Simulation summary

According to r2SCAN, Sr₂MgSbAs (Cmc2₁, #36) has a hole mass (harmonic mean over directions) of 0.459 m_e, a highest zone-centre vibration of the computed cell of 257.4 cm⁻¹ and an energy of mixing from Sr2MgSb2 and Sr2MgAs2 in the Cmc21 structure of -2.048 meV/atom.
According to r2SCAN, BeSnSSe (P3m1, #156) (remark: doubtful: it relaxed to a cell whose proportions differ from the given one's by over 8%) has a calculated band gap of 1.65 eV.
At the SCAN level, CsKCa₂As₂ (P4mm, #99) shows a hole mass (harmonic mean over directions) of 0.867 m_e.
According to r2SCAN, FeCu₂Ga₄ (I4/mmm, #139) (remark: without LO-TO splitting) has a highest zone-center phonon frequency of 292 cm-1.
At the PBEsol level, LiMgP (R-3m, #166) shows an elastic constant C13 of 21.36 GPa, an elastic constant C33 of 97.10 GPa, an elastic constant C44 of 36.72 GPa, a Poisson's ratio (Hill average) of 0.198, a longitudinal speed of sound in a polycrystal of 7.330 km/s and a transverse speed of sound in a polycrystal of 4.497 km/s.
At the r2SCAN level, ordered Hf₀.₅Zr₁.₅Au (P4mm, #99) shows a resistivity times mean free path, ρλ (along c) of 25.29 10⁻¹⁶ Ω m².
At the r2SCAN+D3(BJ) level, N₂IBrCl₂ (P-1, #2) (remark: doubtful) shows a hole mass (harmonic mean over directions) of 1.409 m_e.
According to r2SCAN, Mg₂AgAl (P6₃/mmc, #194) has a density of states within about 0.2 eV of the Fermi level of 0.240 states/eV per atom.
At the PBEsol level, CoRh₂Ir (I-4m2, #119) shows a density of states within about 0.2 eV of the Fermi level of 1.298 states/eV per atom, a mean Fermi velocity of 3.679 10⁵ m/s, a spin polarisation near the Fermi level of -7.31 %, a shear modulus (Hill average) of 165.3 GPa, a Young's modulus (Hill average) of 415.5 GPa and an elastic constant C11 of 431.7 GPa.
According to PBEsol, Ca₂Pd₂Zn (Immm, #71) has a formation energy of -0.66 eV/atom.
At the PBEsol level, Cu₂SiSe₃ (Cmc2₁, #36) (remark: doubtful) shows a static dielectric constant of 13.6.
At the PET-OMat-S (machine-learned potential) level, TaNb₂Mo₅ (I4/mmm, #139) (biaxial ε∥ = -1.5%, (001) plane) shows a volume of 16.3 Å³/atom.